DFT results

[HSE06 ΔSCF on r²SCAN+rVV10 geometries] α-cristobalite SiO2 (101) with silanol number αOH = 4.9 nm⁻² (single silanols), surface O atom (bonded to Si, and to Si of the adsorbate; 0.4 Å below the adsorbate-free surface's top heavy atom) beside the adsorbed product of the step O-H* + SiPh(OMe)3 → O-SiPh(OMe)2* + MeOH, at a coverage of 0.61/nm² (remark: its lab check passed, but had no case like this; the product may have lower forms): core-level O 1s binding energy (from the vacuum level of the adsorbate-free surface, calibrated to one measured line) = 537.94 eV, core-level O 1s binding-energy shift (relative to the substrate's own line) = -0.01 eV